First-principles data

trigonal Ba₂(BO₃)I (space group #164) by r2SCAN => mean Bader charge (Ba) 1.58 e, mean Bader charge (B) 2.39 e, mean Bader charge (O) -1.59 e, mean Bader charge (I) -0.77 e
Zr6GaSn (space group Pm-3) by r2SCAN => mean Bader charge (Zr) 0.55 e, mean Bader charge (Ga) -1.59 e, mean Bader charge (Sn) -1.71 e